* Sb$_{2}$Te$_{3}$ (space group R-3m, No. 166), uniaxial strain ∥ [11-20]: +4.5%: PBE+D3 strain-induced change in total energy 10.55 meV/atom, stress along the uniaxial loading direction (positive for tension) 2.260 GPa
* In$_{2}$GaSe$_{3}$, 2D sheet, uniaxial ε = -0.5% along the shortest lattice translation: HSE06@PBE calculated band gap E$_{g}$ 2.45 eV
* Ag$_{3}$CuIn$_{2}$Sn$_{2}$ (space group Pm, No. 6), +2.4% equibiaxial strain in (100), other strain components zero: PBE mean nearest-neighbour (NN) spacing 2.827 Å, minimum first-shell coordination distance d$_{min}$ of Sn 2.786 Å, longest Sn–X distance (X = first-shell neighbor) 3.770 Å
* Sr$_{2}$AlTaO$_{6}$ (space group P4/mmm, No. 123): r²SCAN+rVV10 (remark: doubtful: it includes the strain energy of another functional's geometry) E$_{form}$ -3.42 eV per atom